First-principles data

Formula  Method  Remark  Segregation energy from its most stable site in bulk Ru (negative if bound) [eV]
Sb grain-boundary diffusion in the (11-22)[1-100] symmetric tilt GB of HCP Ru  r²SCAN  this method missed its lab check  -0.53